compound & symmetry & case & functional & remark & result \\
\hline
fluorinated α-Al2O3(0001), with 10.2 F per nm² & - & reaction Al* + F* + CH3SH(g) → Al(SCH3)* + HF(g) at a top Al atom (originally bonded to 3 F and 3 O), in a rebuilt form of the surface, 1.37 nm² cell & rev-vdW-DF2//r2SCAN+rVV10 & not checked against measurements; the surface has many rebuilt forms, and lower ones may exist & energy change on ligand uptake -0.02 eV \\
W(110) (clean surface) & - & surface W atom (bonded to 10 W, and to W and Cl of the adsorbate; 0.1 Å above the adsorbate-free surface's top heavy atom; one of 4 alike) beside the adsorbed product of the step WCl4* → WCl3* + Cl* (earlier: WCl5 dissociates at its bond to Cl), 0.88 nm⁻² coverage & PBEsol ΔSCF on r2SCAN+rVV10 geometries & its lab check passed, but had no case like this; the product may have lower forms & W 4f7/2 core-level binding energy (CLBE, Fermi-level reference, aligned to one measured peak) 31.22 eV; W 4f7/2 binding energy shift relative to the substrate peak -0.18 eV \\
a-In-Zn-O (cation ratio In:Zn = 1:5) & - & O atom (bonded to 1 In and 3 Zn; 2.72 Å from the defect) at an O vacancy holding one H (charge -1; as H on metal; the missing O was bonded to 2 In and 2 Zn; nearest metals Zn at 1.8 Å, Zn at 2.0 Å, In at 2.3 Å, In at 2.7 Å and Zn at 3.4 Å) & LAK on r2SCAN geometries & such values missed their lab check; a learned potential made the glass; it may ionize in a larger cell; metals trap two of the electrons, and in HSE06 such forms are almost never as stable as charge +1 & ¹⁷O quadrupolar coupling constant C_Q 2.60 MHz \\
amorphous AlN & - & reaction Al-N + H2S → Al-SH + H-N of one molecule with one Al-N bond, at one 1.81 Å bond picked for a low transition state and for a low product, with the attacked Al bonded to 4 N, and the leaving N to 4 Al at angles of 86°, 109° and 126° to the bond & transition-state theory on r2SCAN+rVV10 & not checked against measurements; a learned potential made the glass; other bonds change too; the search is unsure in glasses with a metal; the attacked bond doesn't fully break; no tunnelling or back reaction & log10 of the first-order rate constant in s⁻¹ at 400 °C for a molecule adjacent to the bond 9.2; reaction rate per bond at 400 °C in equilibrium with a gas reservoir at 1 bar (log10 of the value in s⁻¹) -10.4; log10 of the first-order rate constant in s⁻¹ at 900 °C for a molecule adjacent to the bond 10.9; reaction rate per bond at 900 °C in equilibrium with a gas reservoir at 1 bar (log10 of the value in s⁻¹) -4.1 \\
surface reaction PtF6(ads) + H(ads) → PtF5(ads) + HF(ads) on Pt(111) & - & - & harmonic transition-state theory on RPBE//rev-vdW-DF2 & the path may rise further; only an estimate, as no saddle converged & log10(kf/s⁻¹) at 200 °C, per site at unit coverages 8.6; log10(kf/s⁻¹) at 300 °C, per site at unit coverages 9.4; log10(kf/s⁻¹) at 400 °C, per site at unit coverages 9.9; common logarithm of the rate constant of the back reaction in s⁻¹ per site, at 300 °C and unit coverages 0.8 \\
clean monoclinic HfO2(-111) surface & - & ligand transfer O* + MoF6 → O-MoF5* + F*, which hands F to a top Hf atom (originally bonded to 6 O), in-plane supercell area: 1.31 nm2 & RPBE//r2SCAN+rVV10 & not checked against measurements; a halogen has also taken the site of a surface O & E_rxn at the lowest-energy site found, separated reactants → product -2.15 eV \\
an O vacancy in amorphous In-La oxide (In:La = 5:1) & - & Fermi level at the conduction band minimum, against ½O2 & r²SCAN & a learned potential made the glass; not checked against measurements; some of its traps are shallow in r2SCAN, and may ionise in a larger cell; at some sites another trap is over 1 eV lower & σ(E_f) over sites, q = 0 0.81 eV \\
reaction Cu(hfac)2(g) + N2H4(g) → Cu(s) + 2 Hhfac(g) + NHNH(g) & - & Hhfac: hexafluoroacetylacetone (enol), hfac: hexafluoroacetylacetonate & r2SCAN+rVV10//rev-vdW-DF2 & this method missed its lab check, putting depositions too far uphill & reaction energy without zero-point or thermal corrections 0.74 eV; free energy change of the reaction at 200 °C, 1 bar of each gas -0.29 eV; free energy change of the reaction at 300 °C, 1 bar of each gas -0.48 eV; free energy change of the reaction at 400 °C, 1 bar of each gas -0.66 eV \\
Al(CH3CH(CH2)CH3)3 adsorbed on Al/Ni-terminated NiAl(110) precovered with 2.4 Me-amd per nm² & - & 1.64 nm² cell, Me-amd: N,N'-dimethylacetamidinate & rev-vdW-DF2 & this method missed its lab check on clean surfaces; it may split as it lands; an adsorbed state may be short-lived; it binds differently on the clean surface & coverage-induced change in adsorption energy from the clean surface (positive if weaker) 0.49 eV \\
aqueous conversion of [WO2(C2HO4)(C2O4)(H2O)]⁻ (distorted octahedral, singlet, ligand bound by 3 carboxyl O, protonated at carboxyl O) to [WO(C2O4)2(OH)]⁻ (octahedral, singlet, ligand bound by 4 carboxyl O) & - & balanced by liquid water; ligand, in any protonation state: oxalate & ωB97M-V/SMD//B3LYP-D4 with no outer waters & not checked against measurements & standard Gibbs free energy change at 25 °C -4.4 kJ/mol \\
bare Ir(111) & - & surface Ir atom (bonded to 9 Ir, and to N of the adsorbate; 0.1 Å above the adsorbate-free surface's top heavy atom) beside intact adsorbed HNEt2, coverage 0.98 per nm² & RPBE ΔSCF on r2SCAN+rVV10 geometries & its lab check passed, but had no case like this & Ir 4f7/2 core-level binding energy (CLBE, Fermi-level reference, aligned to one measured peak) 60.65 eV; Ir 4f7/2 binding energy shift relative to the substrate peak -0.15 eV \\
unmodified aluminum (111) & - & ordered monolayer of the amine C4H11N (R-NH2 → RNH2*, R = butyl), coverage 3.63 molecules nm⁻², 1 per surface cell & rev-vdW-DF2 & this kind of calculation missed its lab check & film thickness from the topmost atom of the uncoated substrate to the topmost atom of the monolayer, ignoring hydrogen 5.4 Å \\
SiH2I2* dissociation to SiHI2* + H* on the (111) face of Si-terminated CoSi2 carrying 1.8 PF3 per nm² & - & periodic surface cell of 1.12 square nanometres & rev-vdW-DF2 & not checked against measurements & reaction energy E_rxn, non-interacting separate adsorbates -0.99 eV \\
substitutional antimony on an tungsten site in a-W36Si14N50 & - & site average & PBEsol on r2SCAN geometries & not checked against measurements; a learned potential made the glass; only 1 site gave a value; sites were chosen for an easy hop of the host's atom & binding energy of the solute–V_W pair at neighbouring sites (positive = bound) 0.80 eV; excess activation energy of vacancy-mediated hopping over W's own (hop barrier difference less vacancy binding) -0.51 eV \\
Ni(CO)4 adsorbed on a silicon-terminated NiSi2(111) slab precovered with 15.6 nickel atoms per nm² & - & periodic surface cell of 1.15 square nanometres & rev-vdW-DF2 & this method missed its lab check on clean surfaces; an adsorbed state may be short-lived; it may split as it lands; it binds differently on the clean surface & coverage-induced change in adsorption energy from the clean surface (positive if weaker) -0.77 eV \\
Zr2Al2O7 in the amorphous state & - & reaction Al-O + HCl → Al-Cl + H-O of one molecule with one Al-O bond, at one 1.85 Å bond of the attacked AlO5 unit, selected for low transition-state energy, the leaving O bound to 1 Al and 3 Zr at 91°, 101° and 110° from the bond & r2SCAN on r2SCAN+rVV10 geometries & the same calculation in r2SCAN+rVV10 missed its lab check on reaction energies; a learned potential made the glass; other bonds change too; the search is unsure in glasses with a metal; the molecule falls apart with no barrier; the attacked bond doesn't fully break & energy of the product minus that of the free molecule plus the empty glass 0.73 eV \\
Ge(111):H with one H per top Ge & - & etch step I(g) → I (on its neighbour Ge), with the surface's Ge-Ge (the named bond) parted, which frees GeI3 (the first reaction of I• near the Ge-Ge back bond of (*Ge)GeI3), in-plane supercell area: 1.25 nm2 & r2SCAN+rVV10 & not checked against measurements; without the halogen atom's spin-orbit coupling & ΔE_ads before reaction (negative if bound) -0.57 eV; reaction energy referenced to the separated reactants -1.15 eV \\
MgZnO2 (Pmc21) with F on 1.56% of the O sites (6.6×10²⁰ cm⁻³) & - & ordered alloy, periodic array of neutral dopants, site beside 2 Mg and 2 Zn, at the undoped r2SCAN lattice, site symmetry m, no spin-orbit coupling & r²SCAN & not checked against measurements; another form is close in energy, and other methods may prefer it & number of free electrons per dopant atom 1 \\
Ru(tmm)(CO)3 adsorbed on Al-terminated RuAl(100) precovered with 3.1 CH3CH(CH2)CH3 per nm² & - & 1.61 nm² cell, tmm: trimethylenemethane & r2SCAN+rVV10//rev-vdW-DF2 & the same calculation in rev-vdW-DF2 missed its lab check on clean surfaces & chemisorption or physisorption energy (negative if bound) -1.08 eV; coverage-induced change in adsorption energy from the clean surface (positive if weaker) 0.45 eV \\
gaseous SnClI2 & - & name: chlorodiiodotin & G0W0@ωB97X-D3(BJ)//ωB97X-D3(BJ) & not checked against measurements & BE of occupied level 7 (levels counted from the highest, degeneracies grouped) 11.4 eV; BE of occupied level 8 (levels counted from the highest, degeneracies grouped) 12.0 eV; BE of occupied level 9 (levels counted from the highest, degeneracies grouped) 12.2 eV; BE of occupied level 10 (levels counted from the highest, degeneracies grouped) 12.4 eV; BE of occupied level 11 (levels counted from the highest, degeneracies grouped) 12.5 eV; BE of occupied level 12 (levels counted from the highest, degeneracies grouped) 12.9 eV \\
near-interface O vacancy in HfO2/SiO2/strained Si0.75Ge0.25(001) (in-plane lattice constant of Si) & - & in amorphous SiO2 on top of Si0.75Ge0.25(001), 1.3 Å away from their boundary, interface 1 & TASK & one site in one model; shallow levels aren't counted & stable charge state for EF from EV to EC in Si0.75Ge0.25 0.00 e \\
HfZrO4 & Pc, #7 & complex of a tungsten substitutional on hafnium and a lanthanum substitutional on zirconium, polar orthorhombic phase, Hf and Zr in alternate (001) planes, charge -1, spin 1, about C1 symmetry, nucleus: O with 1 W at 2.06 Å, 2 Zr at 2.14 to 2.25 Å and 1 Hf at 2.26 Å, 2.06 Å from the atom with the most spin & HSE06 & - & smallest-magnitude principal value of the ¹⁷O hyperfine tensor -0.66 MHz; intermediate-magnitude principal value of the ¹⁷O hyperfine tensor -4.48 MHz; ¹⁷O principal hyperfine coupling constant (largest in magnitude) 6.06 MHz; core contribution to the ¹⁷O Fermi contact term 2.06 MHz \\
SiHCl2 on Si-terminated tetragonal MoSi2(112) with 1.8 C6H6 nm⁻² preadsorbed & - & periodic surface cell of 1.65 square nanometres & rev-vdW-DF2 & this method missed its lab check on clean surfaces; an adsorbed state may be short-lived; the clean surface's cell may differ in width & coverage-induced change in adsorption energy from the clean surface (positive if weaker) 0.01 eV \\
cubic Sc2O3 & Ia-3, #206 & beryllium substitutional on scandium, Wyckoff 24d, CN = 6 (O), d_avg = 2.12 Å & HSE06 & a further charge may be stable; not checked against measurements & q_max (stable charge states) 3 e; lowest stable charge state -1 e \\